When tetragonal Ta₂SiC [P4/mmm] is calculated with PBEsol (remark: doubtful: it includes the strain energy of another functional's geometry), the energy of mixing from TaC and TaSi in the Fm-3m structure is 454.4 meV/atom. We ran MACE-MPA-0 (machine-learned potential) on cubic Ta₄SiC₃ [Pm3̄m] (remark: doubtful: the cell and its end members may not have kept one structure) and found that its energy of mixing from TaC and TaSi in the Fm-3m structure is 306.2 meV/atom.